Computed values

PET-MAD (a learned potential) predicts that O hopping along Si⁰-Si³⁺-O at a Si(001)/SiO2 interface, model B (entry 41: Si-Si 2.36 Å, Si-O-Si 148°) has a reaction energy ΔE for the diffusion step of 6.20 eV and a diffusion barrier of 6.20 eV.
r2SCAN (VASP, on a learned potential's structure) predicts that C migration along the NH–Ge–NH path (each NH replacing O, Ge replacing Si⁴⁺) at the Si(001)/SiO2 interface under -3.0% strain (model A, around site 4, Si–O–Si angles of 126° and 162°) has a reaction energy ΔE for the diffusion step of 1.59 eV and a diffusion barrier of 3.49 eV.
r2SCAN (VASP, relaxed) gives C migration along the O–Si⁴⁺–O path in a-SiO2 (model A, around site 79, Si–O–Si angles 137° and 138°) a reaction energy ΔE for the diffusion step of -0.00846 eV and a diffusion barrier of 2.83 eV.
PET-MAD (a learned potential) gives Sn hopping along Si⁴⁺-O-Si⁴⁺ in amorphous SiO2, model G (across 29: Si-O-Si 133°) at +8.0% strain a reaction energy ΔE for the diffusion step of 0.232 eV and a diffusion barrier of 0.609 eV.
PET-MAD (a learned potential) predicts that B migration along O-Si⁴⁺-O in amorphous SiO2 under +8.0% strain (model B, around site 112, Si-O-Si angles 145° and 138°) has a reaction energy ΔE for the diffusion step of -1.17 eV and a diffusion barrier of 3.95 eV.
r2SCAN (VASP, on a learned potential's structure) gives the As jump along Si(0)–Si(III)–O in Si(001)/SiO2 interface model A (entry 5, d(Si–Si) = 2.33 Å, ∠Si–O–Si = 131°) a reaction energy ΔE for the diffusion step of 2.96 eV and a diffusion barrier of 3.07 eV.
r2SCAN (CP2K, relaxed, arrangements: 3) gives germanium diffusing via Si⁰–Si³⁺–O at the SiO2/Si(001) interface strained by +6.0% (model A, entry 2: d(Si–Si) = 2.33 Å, ∠Si–O–Si = 124°) a reaction energy ΔE for the diffusion step of 1.86 eV and a diffusion barrier of 2.14 eV.
PET-MAD (a learned potential) predicts that Se hopping along Si⁰-Si²⁺-O at a Si(001)/SiO2 interface, model B (entry 55: Si-Si 2.36 Å, Si-O-Si 153°) at -1.5% strain with charge +1 has a reaction energy ΔE for the diffusion step of 1.73 eV and a diffusion barrier of 2.33 eV.
PET-MAD (a learned potential) gives the silicon atom jump along Si(0)-Si(III)-O at the interface between Si(001) and SiO2 (model A, entry 1, with Si-Si distance 2.39 Å and Si-O-Si angle 118°) a reaction energy ΔE for the diffusion step of 0.779 eV and a diffusion barrier of 1.15 eV.
PET-MAD (a learned potential) predicts that the Be atom diffusing along Si⁰–Si²⁺–O at the interface of SiO2 with (001)-oriented Si (model A, entry no. 12, Si–Si length 2.33 Å, Si–O–Si angle 138°) has a reaction energy ΔE for the diffusion step of 0.046 eV and a diffusion barrier of 0.76 eV.
PET-MAD (a learned potential) gives O hopping along Si⁴⁺-CH2(for O)-Si⁴⁺ in amorphous SiO2 with an oxygen vacancy (across 37: Si-O-Si 147°) a reaction energy ΔE for the diffusion step of -0.172 eV and a diffusion barrier of 2.39 eV.
PET-MAD (a learned potential) gives the Li atom diffusing along Si⁰–Si²⁺–O at the interface of SiO2 with (001)-oriented Si (model A, entry no. 12, Si–Si length 2.33 Å, Si–O–Si angle 138°) a reaction energy ΔE for the diffusion step of -0.860 eV and a diffusion barrier of 0.284 eV.